DFT results

| crystal | case | theory | remark | Ti(attacked)–O(leaving) distance [Å] | separation between the Ti under attack and the incoming molecule's N [Å] | N(molecule)–H(transferred) distance [Å] | O···H distance (leaving atom to transferred atom) [Å] |
|---|---|---|---|---|---|---|---|
| amorphous SrTiO3 | reaction Ti-O + NH3 → Ti-NH2 + H-O of one molecule with one Ti-O bond, at one 1.78 Å bond picked as typical, with the attacked Ti bonded to 4 O, and the leaving O to 1 Ti and 3 Sr at angles of 99°, 108° and 133° to the bond, in the product | r²SCAN+rVV10 | a learned potential made the glass; other bonds change too; the attacked bond doesn't fully break | 2.03 | 2.16 | 2.46 | 1.01 |